Computed values

1. Co2MnP2W (Pmn21, #31): SevenNet-l3i5 (machine-learned potential) formation enthalpy -0.58 eV per atom
2. CoIrNiRuSi8 (Pmm2, #25): PBE (remark: doubtful: it includes the strain energy of another functional's geometry) formation enthalpy -0.39 eV per atom
3. CGeSi2 (P3m1, #156): PET-OMAD-S (machine-learned potential) formation enthalpy 0.30 eV per atom
4. HfTaSe4 (P2/m), sheet, 1 layer: LDA formation enthalpy -0.98 eV per atom
5. Co2Fe3 (R-3m, #166): SevenNet-0 (machine-learned potential) formation enthalpy -0.06 eV per atom
6. CdS3SeZn3 (Amm2, #38): PBE+D3 formation enthalpy -0.80 eV per atom
7. Al2NP (P3m1, #156): PBE+D3(BJ) (remark: doubtful: it includes the strain energy of another functional's geometry) formation enthalpy -0.77 eV per atom
8. Ni2Cu5 (R-3m): PET-OMat-S (machine-learned potential) formation enthalpy 0.00 eV per atom
9. Na4Pd3AuPb4 (C222): PBEsol formation enthalpy -0.27 eV per atom
10. C3Mo3N3Ta2W (P31m, #157): PET-OMat-S (machine-learned potential) formation enthalpy -0.35 eV per atom
11. 3R-MoSSe: PBE+D3(BJ) formation enthalpy -0.84 eV per atom
12. Al3B3N3P2Sb (P-62m, #189): vdW-DF-cx (remark: doubtful: it includes the strain energy of another functional's geometry) formation enthalpy -0.28 eV per atom
13. monoclinic yttrium niobate: PBE formation enthalpy -3.21 eV per atom
14. AsGa4In2P5 (Pm, #6): PBEsol formation enthalpy -0.30 eV per atom
15. rhombohedral bismuth ferrite (R3c, #161): LDA (remark: not the ground state; doubtful: it includes the strain energy of another functional's geometry) formation enthalpy -1.38 eV per atom
16. Bi3SbSeTe5 (Cm, #8): PBEsol formation enthalpy -0.21 eV per atom
17. platinum digermanide (PtGe2) (Pnnm, #58): PBE formation enthalpy -0.33 eV per atom
18. NaP2BiSe6 (P21): PET-OMat-S (machine-learned potential) formation enthalpy -0.35 eV per atom
19. Ge2Si3Sn3 (P1, #1): SCAN (remark: doubtful: it includes the strain energy of another functional's geometry) formation enthalpy 0.30 eV per atom
20. MoSe2Te2W (Pm, #6), 2D form, 1-layer: PBE+D3(BJ) formation enthalpy -0.27 eV per atom
21. As3Ga5Sb2 (Cm, #8): PBE formation enthalpy -0.26 eV per atom
22. Ga2LaO6Y (I-42m, #121): LAK (remark: doubtful: it includes the strain energy of another functional's geometry) formation enthalpy -2.99 eV per atom
23. GaSc2AlO6 (R3): PBE formation enthalpy -2.93 eV per atom
24. tetragonal strontium hafnate: PBEsol (remark: doubtful: it includes the strain energy of another functional's geometry) formation enthalpy -3.59 eV per atom [observed: SrHfO3 (monoclinic): formation enthalpy = -1783.6 kJ/mol (298 K)]
25. Si4TiZr (C2/m, #12): r2SCAN formation enthalpy -0.57 eV per atom
26. CdO3SZn3 (Pm, #6): SevenNet-l3i5 (machine-learned potential) formation enthalpy -1.10 eV per atom
27. As2HfZr (P-6m2, #187): PBE formation enthalpy -1.08 eV per atom
28. Bi7Si (Pm-3m, #221): RPBE (remark: doubtful: it includes the strain energy of another functional's geometry) formation enthalpy 0.25 eV per atom
29. CdO3Zn2 (Cmc21, #36): r2SCAN (remark: doubtful: it includes the strain energy of another functional's geometry) formation enthalpy -1.48 eV per atom
30. Co2NiSi6 (P-3m1, #164): PBEsol formation enthalpy -0.55 eV per atom
31. Mo3ReTe8 (Pmm2, #25): rVV10 formation enthalpy -0.07 eV per atom
32. ZB gallium arsenide: PET-OMat-S (machine-learned potential) formation enthalpy -0.33 eV per atom [observed: formation enthalpy = -71 kJ/mol (298 K)]